vanadium occupying one Mo lattice site in 2H-MoS2 (free-standing monolayer, εxx = εyy = +2%); HSE06 hybrid DFT (remark: a hybrid suits the metal reservoir poorly; not checked against measurements); neutral formation energy with elemental references body-centred cubic vanadium and molybdenum: 0.18 eV